Calculated properties

- Y12Co6Cu [Im-3]: r2SCAN density 5.48 g/cm³, ΔE vs. competing phases 63 meV atom⁻¹, cohesive energy per atom 4.34 eV per atom, density of states at the Fermi level 0.71 per eV per atom